DFT results

When an O atom (bonded to O, and to Si of the surface) of intact adsorbed O3 on clean p(2×2)-reconstructed Si0.5Ge0.5(100) surface with asymmetric dimers (surface coverage 0.82 nm⁻²) is calculated with r2SCAN on r2SCAN+rVV10 geometries (remark: one random arrangement of the alloy; at best metastable, as a reacted form is lower), the Bader atomic charge q(O) in the electronic ground state is -0.85 e.
We ran PBEsol on manganese replacing gallium in monoclinic Ga2O3 (neutral defect on the octahedrally coordinated Ga site, 4 unpaired spins) and found that its on-site force constant of Mn along the softest direction is 12.3 eV/Å², its middle eigenvalue of the on-site force-constant matrix of Mn is 21.5 eV/Å² and its on-site IFC of Mn (stiffest axis) is 22.4 eV/Å².